Task: estimate the r2SCAN meta-GGA result for tetragonal VNi2Ir (001) (space group I-4m2, #119) (nonmagnetic calculation).
Answer: surface energy γ 2.94 J/m²

Task: estimate the r2SCAN meta-GGA result for hexagonal Sc3Si5 (21-31) (space group P-62m, #189).
Answer: surface energy γ 1.16 J/m²

Q: What does r²SCAN+rVV10 give for orthorhombic Cs2AgNbSe4 (013) (space group Fddd, #70)?
A: The surface energy γ is 0.26 J/m².

Q: What does r2SCAN meta-GGA give for rhombohedral Bi3SbTe6 (11-20) (space group R3m, #160)?
A: The surface energy γ is 0.42 J/m².